Computed values

1 ML H(fcc)/Ru(0001), inhibitor layer of butanethiol (bound by BuSH → C4H9S* + ½ H2), 1.57 nm² cell, 0.6 molecules per nm² by r²SCAN+rVV10 (remark: this layer may not form) → mean d(S-Ru) of the bonds to the surface 2.38 Å, mean charge of a molecule's largest adsorbed fragment from Bader analysis -0.14 e, μ_cell(inhibited) − μ_cell(uninhibited), positive for the positive end outward 0.42 e Å